Th7Os3 (P63mc): calculated and measured properties

### Band gap
| source | value | notes |
|---|---|---|
| DFT-r2SCAN | 0.00 eV | calculated |
| experiment | 0 eV | D10_2, a metal, no gap |